triclinic K₄O₅Te [P-1]
functional: G0W0 from r2SCAN
electron lifetime τ(E_c + 15 eV) from G_0W_0: 2.53 fs

tetragonal ordered CdSe₀.₂₅S₀.₇₅ [I-42m]
functional: G0W0 from r2SCAN
electron lifetime τ(E_c + 15 eV) from G_0W_0: 0.68 fs